{"compound": "Zr₆CO₂", "space_group": "No. 162", "method": "r2SCAN meta-GGA", "calculated band gap [eV]": 0.0}